Computed values

PBE predicts that Ba₂ZrPbO₆ (P4/mmm) (SL with (m, n) = (1, 1)) has an enthalpy of formation of -2.47 eV atom⁻¹.
rSCAN gives a freestanding sheet of C (carbon) (parallel bilayer, C-on-C stacking) (remark: doubtful) a vacuum work function of 4.40 eV.
RPBE predicts that InMnO₃ (P6₃/mmc) (remark: not the ground state) has a magnetic moment of 0.77 μB/atom.
r2SCAN+rVV10 gives a freestanding sheet of WSSe (parallel-stacked bilayer with Se in the hollow position) (remark: doubtful) a valence band maximum below the vacuum level of 5.83 eV.
PBEsol predicts that Ni3SeS (R3) (1 + 1 superlattice) has an average volume per atom of 13.6 Å3/atom.
PBEsol gives CsSnBrICl (P4/mmm) (SL with (m, n) = (2, 2)) an average volume per atom of 39.8 Å3/atom.
r2SCAN predicts that FePdNiPt (P4/mmm) (SL with (m, n) = (1, 1)) has a magnetic moment of 1.22 μB/atom.
PBEsol predicts that ScInB2O6 (R-3) (1 + 1 superlattice) has a crystallographic density Dx of 4.499 g/cc, an average nearest-neighbor distance of 1.536 Å, an a-axis length of 4.813 Å, a c-axis length of 15.31 Å, an average distance from Sc to its 6 nearest neighbors of 2.114 Å and an average distance from In to its 6 nearest neighbors of 2.179 Å.
PBE+D3(BJ) predicts that a freestanding sheet of Sb₂Se₃ (antimony triselenide) (parallel bilayer, Se-on-Sb stacking) has an a-axis length of 4.005 Å, an average nearest-neighbor distance of 2.831 Å, a thickness d from the bottommost to the topmost atom of 16.60 Å and a spacing d between monolayer centers in the bilayer of 9.718 Å.
optB88-vdW predicts that HfCoNi (P-4m2) (SL with (m, n) = (2, 2)) has a density of states within about 0.4 eV of the Fermi energy of 1.079 states/eV per atom, a spin polarization near EF of -7.68 % and a max. atomic spin moment ms of 0.201 μB.
r2SCAN gives Ba₂Ag₂BiAs (P-6m2) (SL with (m, n) = (1, 1)) an average volume per atom of 30.7 Å3/atom.
LDA predicts that InGaB₂P₂Sb₂ (P3m1) (SL with (m, n) = (1, 1)) has an average volume per atom of 19.8 Å3/atom.
PET-OMat-S (machine-learned potential) predicts that Ag₄CoCuSn₂ (Pm) (SL with (m, n) = (1, 1)) has an enthalpy of formation of 0.11 eV atom⁻¹.
PBE gives CuPt (P4/mmm) (SL with (m, n) = (3, 3)) a crystallographic density Dx of 15.51 g/cc, an average nearest-neighbor distance of 2.608 Å, an a-axis length of 2.760 Å, a c-axis length of 10.90 Å, an average distance from Pt to its 12 nearest neighbors of 2.767 Å and an average distance from Cu to its 12 nearest neighbors of 2.633 Å. Experiment gives CuPt (hongshiite, R-3m) a density of 15.63 g/cm³.
LDA gives TaNbMo₂S₈ (Pm) (SL with (m, n) = (1, 1)) a calculated band gap of 0.00 eV.
SevenNet-0 (machine-learned potential) predicts that Sn4S4SeTe3 (Cm) has an average volume per atom of 28.4 Å3/atom.
PBE gives ordered In₀.₅Al₀.₅N (Pmc2₁) a hole effective mass mh* harmonically averaged over directions of 0.518 m_e.
PBEsol predicts that YNiCo (Imma) has an enthalpy of formation of -0.30 eV atom⁻¹.
r2SCAN+D3(BJ) predicts that NbMoS₄ (Cm) (remark: doubtful) has a density of states within about 0.4 eV of the Fermi energy of 0.408 states/eV per atom.
PBEsol gives Ti2NbVCr2N6 (P-3m1) (2 + 2 superlattice) a calculated band gap of 0.00 eV.
PBEsol gives FeCoSb₂PS (Pm) (SL with (m, n) = (2, 2)) a magnetic moment of 0.11 μB/atom.
PET-OMat-S (machine-learned potential) predicts that Co4Mn2TiSb (P4/nmm) (2 + 2 superlattice) has an enthalpy of formation of -0.20 eV atom⁻¹.
PBE predicts that Cd2ZnHgS2Se2 (Pm) (1 + 1 superlattice) (remark: doubtful: the gap is so narrow that the bands may be inverted) has a hole effective mass mh* harmonically averaged over directions of 0.102 m_e.
SevenNet-0+D3(BJ) (machine-learned potential) gives KLaHf₂O₆ (Pmm2) a bulk elastic modulus of 152 GPa.